First-principles data

formula & space group & case & theory & remark & result \\
\hline
ScPb2 intermetallic & No. 11 & - & HSE06 & - & volume 26.0 Å³/atom \\
Co2PtCu12Al & C2/m & neutral Al-on-Cu antisite (next to 1 Al, 3 Co and 8 Cu), 32-atom cell & PBEsol & - & average outward movement of the atoms coordinating the defect site 0.015 Å; maximum host-atom displacement 0.076 Å \\
GeSeTe & P3m1 & sheet, 1 layer & LDA & doubtful & vacuum work function 5.27 eV \\
cesium gallium selenide (CsGaSe2) & No. 15 & - & LDA & - & average electron effective mass 0.24 mₑ \\
indium gallium selenide (InGa3Se4) & No. 10 & - & PET-MAD-S 1.6+D3(BJ) (machine-learned potential) & - & formation energy from the elements -0.67 eV/atom \\
Y8P3S4 & C2/m & neutral Y vacancy (next to 2 P and 3 S), 30-atom cell & LDA & - & DOS within ~0.4 eV of E_F 0.378 states/eV per atom \\
platinum zinc silicide (Pt7ZnSi2) & No. 139 & Ni incorporated on the Pt sublattice (Ni_{Pt}) (11-fold site), 1 in every 21 substituted & SG4 & - & DOS within ~0.4 eV of E_F 0.443 states/eV per atom \\
In2PSb(100) surface & No. 5 & 4.4 Å thick film & r2SCAN & - & surface energy 0.44 J/m² \\